Calculated properties

* ScZr (P-6m2): DFT (r2SCAN) volume 24 Å³/atom